DFT results

HSE predicts that a neutral tellurium monovacancy (site 2 of 4) in a sheet of Mo3WSe4Te4 (72-atom simulation cell) (remark: doubtful) has an ionization potential of 5.85 eV.

r²SCAN predicts that the (010) surface plane of Bi2Ba5O2 (C2/m) (11.1 Å thick film) has an ionization potential of 2.33 eV.